DFT results

single nitrogen adatom on a bare RuO₂(110) surface by RPBE (remark: the same calculation in r2SCAN+rVV10 missed its lab check on barriers; the adatom is metastable, as it's lower once it enters or rearranges the surface; the slab's magnetism may be an artefact) -> lowest hopping diffusion barrier 1.444 eV, second-lowest directional hopping barrier for surface diffusion 1.643 eV
a single Cu adatom on Al(111) under 1.5% of biaxial tension by RPBE (remark: not checked against measurements) -> lowest hopping diffusion barrier 0.033 eV, exchange diffusion barrier with a surface atom 0.374 eV
a single Si adatom on Rh(100) by r2SCAN+rVV10 (remark: this method missed its lab check on barriers; the program warned about an electronic state) -> lowest hopping diffusion barrier 1.363 eV, exchange diffusion barrier with a surface atom 0.984 eV
single Au adatom on 1.5% biaxially tensile-strained Ta(110) by RPBE (remark: not checked against measurements) -> lowest hopping diffusion barrier 0.335 eV
individual gold atom adsorbed on Si(111) whose outermost atoms are each terminated by one fluorine atom by rev-vdW-DF2 (remark: the same calculation in r2SCAN+rVV10 missed its lab check on barriers; a lower route may have been missed; the adatom is metastable, as it's lower once it enters or rearranges the surface; it may sink or react before it hops; an idealized termination) -> lowest hopping diffusion barrier 0.921 eV
adsorbed W monomer on a pseudomorphic Ru double layer on Pt(111) by r2SCAN+rVV10 (remark: not checked against measurements; the program warned about an electronic state; the added element's arrangement is assumed) -> lowest hopping diffusion barrier 0.656 eV
single Al adatom on 1.5% biaxially tensile-strained Au(111) by DFT-PBEsol (remark: not checked against measurements; the adatom is metastable, as it's lower once it enters or rearranges the surface) -> lowest hopping diffusion barrier 0.082 eV, exchange diffusion barrier with a surface atom 0.263 eV
isolated Co adatom on Cu(100) with 25% Ru in the top layer by DFT-PBEsol (remark: not checked against measurements; the added element's arrangement is assumed) -> lowest hopping diffusion barrier 1.149 eV, exchange diffusion barrier with a surface atom 0.792 eV